DFT results

When InHCl [No. 139] (external pressure of 2 GPa) is calculated with HISS, the volume is 22.1 Å³ per atom.
When NaAuC2 [P4/mmm] is calculated with PBEsol+D3(BJ), the energy of formation is 0.43 eV per atom.
When CaSnTeO6 [P312] is calculated with optPBE-vdW, the elastic constant C13 is 51.57 GPa, the elastic constant C33 is 104.8 GPa, the elastic constant C44 is 43.40 GPa, the Poisson's ratio (Hill average) is 0.280, the longitudinal speed of sound in a polycrystal is 5.695 km/s and the transverse speed of sound in a polycrystal is 3.147 km/s.
We ran DFT (r2SCAN) on La4Y4BiSb3 [I4mm] and found that its energy of formation is -0.99 eV per atom.
When Ti2LiSb3 [No. 115] is calculated with LDA (VWN), the computed band gap is 0.00 eV.
We ran DFT (r2SCAN) on InGa2AlP4 [No. 12] and found that its lowest optical phonon at the zone centre (negative if imaginary) is 53.88 cm⁻¹.
When Ca3MgCuAg [No. 139] is calculated with PET-OMat-S (machine-learned potential), the bulk modulus is 31 GPa.
When CaIrAl3 [No. 107] is calculated with rev-vdW-DF2, the computed band gap is 0.00 eV.
We ran HSEsol on NbNi2Si2 [No. 139] (lattice parameters set to ZrNi2Si2 values) (remark: without LO-TO splitting) and found that its top optical phonon is 517 cm⁻¹.
When ZrNb5N6 [R32] is calculated with SevenNet-l3i5 (machine-learned potential), the volume is 11.3 Å³ per atom.
When BaIrNiCu [No. 160] (under biaxial strain of +1.6% in the (0001) plane) is calculated with r²SCAN+rVV10, the volume is 21.2 Å³ per atom.
When MgCu2SiS4 [No. 121] is calculated with DFT-PBEsol, the hole mass (harmonic mean over directions) is 0.615 m_e, the shear modulus (Hill average) is 30.14 GPa, the Young's modulus (Hill average) is 80.77 GPa, the elastic constant C11 is 113.7 GPa and the elastic constant C12 is 76.90 GPa.
When LiNa2CuO2 [I4/mmm] is calculated with DFT-PBEsol (remark: without LO-TO splitting), the top optical phonon is 777 cm⁻¹.
When VFe3 [No. 221] (+1% strain along [111], no Poisson relaxation) is calculated with SCAN (remark: doubtful), the net moment is 1.19 μB per atom.
We ran GW (G₀W₀@HSE06) on Sr3Ti2ZrO9 [No. 164] (under biaxial strain of -1.2% in the (0001) plane) and found that its computed band gap is 4.24 eV.
When InAl3N2Sb2 [No. 8] is calculated with DFT-PBEsol, the volume is 19.9 Å³ per atom.
We ran DFT-PBEsol on KAg2BiCl6 [No. 148] (remark: doubtful) and found that its hole mass (harmonic mean over directions) is 3.244 m_e.
We ran PET-OMat-S (machine-learned potential) on SrCuIn [C2/m] (remark: without LO-TO splitting) and found that its top optical phonon is 152 cm⁻¹.
In the lab, unstrained SnS (orthorhombic, Pnma) shows a band gap of 1.1 eV (approximate). We ran GW (G₀W₀@HSE06) on α-tin monosulfide ((100) plane strained biaxially by +3%, remaining dimensions unchanged) (remark: doubtful: the result may owe much to the strain of another method's geometry) and found that its computed band gap is 1.95 eV.
We ran DFT (r2SCAN) on ordered Sn0.5Ge0.5O2 [No. 113] and found that its energy of formation is -1.80 eV per atom.
We ran DFT (LDA) on YLuAl2 [No. 123] and found that its volume is 21.1 Å³ per atom.
When NaLi2TaSSe3 [Cm] is calculated with SCAN (remark: doubtful: it includes the strain energy of another functional's geometry), the energy of mixing from Li3TaSSe3 and Na3TaSSe3 in the R3m structure is -3.002 meV/atom.
We ran CHGNet 0.3.0 (machine-learned potential) on SrPt5 [P6/mmm] (+2.4% biaxial strain in the (10-10) plane) (remark: without LO-TO splitting) and found that its top optical phonon is 173 cm⁻¹.
We ran hybrid DFT (HSE06) on Ba2AgO2F [R-3m] and found that its computed smallest direct gap is 4.210 eV, its shear modulus (Hill average) is 13.50 GPa, its Young's modulus (Hill average) is 37.05 GPa, its elastic constant C11 is 75.01 GPa, its elastic constant C12 is 47.62 GPa and its elastic constant C13 is 34.63 GPa.